crystal	case	method	remark	result
amorphous In-Ga-Zn oxide (In:Ga:Zn = 2:1:1)	In atom (bonded to 5 O; to 6 O without the defect; 2.29 Å from the defect) at an O vacancy (charge +2; the missing O was bonded to 2 In and 2 Zn; nearest metals Zn at 1.8 Å, Zn at 2.1 Å, In at 2.3 Å, In at 2.7 Å and Ga at 3.3 Å)	HSE06 on r2SCAN geometries	such values missed their lab check, which had only other elements; a learned potential made the glass; includes a lasting rearrangement of the glass	¹¹⁵In quadrupolar coupling constant C_Q 207 MHz
amorphous In-Ga-O with In:Ga = 3:1	In atom (bonded to 5 O at 2.02 to 2.34 Å), undefected host, quenched structure no. 1	LAK on r2SCAN geometries	such values missed their lab check, which had only other elements; a learned potential made the glass	¹¹⁵In quadrupolar coupling constant C_Q -169 MHz
a-InGaZnO (In:Ga:Zn = 4:2:3)	In atom (neighbours O at 2.05, 2.07, 2.13 and 2.14 Å; H at 2.00 Å; nearest metal In at 3.30 Å; 2.0 Å from the defect) at interstitial H (charge -1; as H on metal; nearest metals In at 2.0 Å, In at 2.0 Å, In at 2.3 Å, Zn at 3.0 Å and Zn at 3.0 Å)	r2SCAN meta-GGA	such values missed their lab check, which had only other elements; a learned potential made the glass; usually not the lowest form at this charge; includes a lasting rearrangement of the glass	¹¹⁵In quadrupolar coupling constant C_Q -219 MHz; EFG asymmetry parameter η 0.36
amorphous In-Zn oxide (In:Zn = 1:3)	In atom (bonded to 6 O at 2.14 to 2.31 Å), defect-free, quenched sample 4	LAK on r2SCAN geometries	such values missed their lab check, which had only other elements; a learned potential made the glass	¹¹⁵In quadrupolar coupling constant C_Q -144 MHz
amorphous In-Ga oxide (In:Ga = 1:2)	In atom (bonded to 6 O; 3.03 Å from the defect) at an O vacancy holding one H (charge -1; as H on metal; the missing O was bonded to 2 In and 1 Ga; nearest metals Ga at 1.5 Å, In at 2.0 Å, In at 2.4 Å, Ga at 3.0 Å and Ga at 3.4 Å)	LAK on r2SCAN geometries	such values missed their lab check, which had only other elements; a learned potential made the glass; metals trap two of the electrons, and in HSE06 such forms are almost never as stable as charge +1	¹¹⁵In quadrupolar coupling constant C_Q 152 MHz
amorphous In-Ga-Zn oxide (In:Ga:Zn = 3:1:2)	In atom (bonded to 5 O and 1 H; to 6 O without the defect; 2.24 Å from the defect) at interstitial H (charge -1; as H on metal; nearest metals Ga at 1.6 Å, In at 2.2 Å, Zn at 3.2 Å, Zn at 3.3 Å and Zn at 3.3 Å)	LAK on r2SCAN geometries	such values missed their lab check, which had only other elements; a learned potential made the glass; usually not the lowest form at this charge	¹¹⁵In quadrupolar coupling constant C_Q -235 MHz
a-InGaZnO₄ obtained at a quenching rate of 270 K ps⁻¹	In atom (bonded to 4 O; to 5 O without the defect; 2.65 Å from the defect) at an O vacancy (charge +2; the missing O was bonded to 2 In and 1 Ga; nearest metals In at 2.6 Å, In at 2.6 Å, Zn at 2.8 Å, In at 2.9 Å and Ga at 3.1 Å)	r2SCAN meta-GGA	such values missed their lab check, which had only other elements; a learned potential made the glass	¹¹⁵In quadrupolar coupling constant C_Q 535 MHz; EFG asymmetry parameter η 0.04
a-InGaZnO (In:Ga:Zn = 4:1:1)	In atom (bonded to 5 O; 3.87 Å from the defect) (the higher in coupling of 2 such) at an O vacancy (charge 0; the missing O was bonded to 1 In and 2 Ga; nearest metals Ga at 1.4 Å, In at 1.9 Å, Ga at 2.0 Å, In at 3.5 Å and In at 3.6 Å)	LAK on r2SCAN geometries	such values missed their lab check, which had only other elements; a learned potential made the glass; the sign means little, as η is near 1	¹¹⁵In quadrupolar coupling constant C_Q 383 MHz
amorphous In-Zn oxide (In:Zn = 5:1)	In atom (bonded to 5 O; 3.80 Å from the defect) at an O vacancy holding two H (charge +2; as one H on metal and a hydroxyl; the missing O was bonded to 4 In and 1 Zn; nearest metals Zn at 2.0 Å, In at 2.3 Å, In at 2.6 Å, In at 2.7 Å and In at 2.8 Å)	HSE06 on r2SCAN geometries	such values missed their lab check, which had only other elements; a learned potential made the glass	¹¹⁵In quadrupolar coupling constant C_Q -290 MHz
amorphous In-Zn-O with In:Zn = 2:1	In atom (bonded to 5 O; 3.55 Å from the defect) at an O vacancy holding one H (charge +1; as H on metal; the missing O was bonded to 3 In; nearest metals In at 1.8 Å, In at 2.1 Å, In at 3.5 Å, In at 3.6 Å and In at 3.6 Å)	LAK on r2SCAN geometries	such values missed their lab check, which had only other elements; a learned potential made the glass; includes a lasting rearrangement of the glass; the sign means little, as η is near 1	¹¹⁵In quadrupolar coupling constant C_Q 171 MHz
amorphous In-Ga-O with In:Ga = 1:5	In atom (bonded to 5 O; to 6 O without the defect; 2.35 Å from the defect) at an O vacancy (charge +2; the missing O was bonded to 2 In and 2 Ga; nearest metals Ga at 2.0 Å, In at 2.4 Å, In at 3.0 Å, Ga at 3.1 Å and In at 3.3 Å)	HSE06 on r2SCAN geometries	such values missed their lab check, which had only other elements; a learned potential made the glass; includes a lasting rearrangement of the glass	¹¹⁵In quadrupolar coupling constant C_Q 171 MHz
amorphous In-Ga-O with In:Ga = 1:1	In atom (bonded to 6 O; 3.86 Å from the defect) at interstitial H (charge -1; as H on metal; nearest metals Ga at 1.6 Å, Ga at 2.5 Å, Ga at 2.5 Å, In at 2.9 Å and Ga at 3.2 Å)	r2SCAN meta-GGA	such values missed their lab check, which had only other elements; a learned potential made the glass; usually not the lowest form at this charge	¹¹⁵In quadrupolar coupling constant C_Q -177 MHz; EFG asymmetry parameter η 0.57
amorphous In-Zn-O with In:Zn = 1:1	In atom (bonded to 5 O; 2.83 Å from the defect) at an O vacancy (charge 0; the missing O was bonded to 3 In and 1 Zn; nearest metals In at 2.0 Å, In at 2.4 Å, Zn at 2.6 Å, In at 2.8 Å and Zn at 3.4 Å)	HSE06 on r2SCAN geometries	such values missed their lab check, which had only other elements; a learned potential made the glass; the sign means little, as η is near 1	¹¹⁵In quadrupolar coupling constant C_Q -367 MHz
amorphous In-Ga-Zn oxide (In:Ga:Zn = 5:1:3)	In atom (bonded to 5 O; to 6 O without the defect; 2.49 Å from the defect) at an O vacancy holding one H (charge +1; as H on metal; the missing O was bonded to 3 In and 1 Zn; nearest metals In at 1.9 Å, In at 2.5 Å, In at 2.5 Å, Zn at 2.6 Å and In at 3.3 Å)	HSE06 on r2SCAN geometries	such values missed their lab check, which had only other elements; a learned potential made the glass; includes a lasting rearrangement of the glass	¹¹⁵In quadrupolar coupling constant C_Q 239 MHz
amorphous In-Ga-O with In:Ga = 2:1	In atom (bonded to 6 O; 2.48 Å from the defect) at interstitial H (charge -1; as H on metal; nearest metals In at 1.8 Å, In at 2.2 Å, In at 2.5 Å, In at 3.0 Å and In at 3.2 Å)	r2SCAN meta-GGA	such values missed their lab check, which had only other elements; a learned potential made the glass; usually not the lowest form at this charge; includes a lasting rearrangement of the glass; the sign means little, as η is near 1	¹¹⁵In quadrupolar coupling constant C_Q -302 MHz; EFG asymmetry parameter η 0.93
a-InGaZnO (In:Ga:Zn = 1:1:2)	In atom (bonded to 6 O at 2.09 to 2.34 Å), undefected host, quenched structure no. 1	r2SCAN meta-GGA	such values missed their lab check, which had only other elements; a learned potential made the glass	¹¹⁵In quadrupolar coupling constant C_Q -146 MHz; EFG asymmetry parameter η 0.82